Compound & Symmetry & System & Functional & Result \\
\hline
(1 1 1)-oriented cubic Ni2ZnGe surface & Fm-3m, #225 & Zn-terminated, with Ni beneath and, on the other side, Ni-terminated, with Ge beneath & DFT (r2SCAN) & mean surface energy 1.45 J/m²; mean tensile surface stress averaged over directions 2.8 N/m \\
rhombohedral SiAsTe3 & R-3, #148 & Sb substitutional on Te, under the most favorable growth conditions for the defect & r2SCAN+rVV10 with HSE06 band edges & formation energy with Fermi level at valence band top (charge 0) 1.08 eV; formation energy with Fermi level at valence band top (charge -1) 1.08 eV \\
(1 0 0)-oriented monoclinic IrV3O9 surface & C2/c, #15 & terminated by half a layer of Ir, with O beneath, from the bulk band edges & r2SCAN+U & electron affinity 5.87 eV \\
CaB4S7 & Pmn21 & interstitial S & r2SCAN with HSE06 band edges & zero phonon line (electron capture at charge +1) 2.60 eV; relaxation energy (electron capture at charge +1) 0.56 eV; mean phonon energy (electron capture at charge +1) 46 meV; lower bound on the Huang Rhys factor (electron capture at charge +1) 12.3; classical barrier to nonradiative capture (electron capture at charge +1) 1.84 eV; emission peak if radiative (electron capture at charge +1) 2.04 eV \\
Y6Ge3S14 & P3 & - & DFT (r2SCAN) & volume 21.4 Å³ per atom \\
(0 0 1)-oriented chalcopyrite-type LiPN2 surface & - & terminated by half a layer of N, with LiP beneath & DFT (r2SCAN) & filled surface states above valence top 0.49 eV; empty surface states below conduction bottom 0.15 eV; tensile surface stress averaged over directions 0.7 N/m \\
GdTl & P4/mmm & (001) surface, ending in Gd over Tl & DFT (r2SCAN) & work function 3.55 eV \\
monoclinic dilithium peroxide (Li2O2) & C2/m, #12 & vacant O site & r2SCAN with HSE06 band edges & unpaired electrons (charge 0) 0.00; unpaired electrons (charge -1) 1; unpaired electrons (charge -2) 0.00 \\